orthorhombic NaPtAlO4 [Imma] by r2SCAN meta-GGA -> formation enthalpy -1.90 eV per atom
orthorhombic NbNiH3 [Cmcm] by r2SCAN meta-GGA -> formation enthalpy -0.19 eV per atom
orthorhombic Ti3GeN [Cmcm] by r2SCAN meta-GGA -> formation enthalpy -1.26 eV per atom
cubic Sc2TcNi [Fm-3m] by r²SCAN+rVV10 -> formation enthalpy -0.30 eV per atom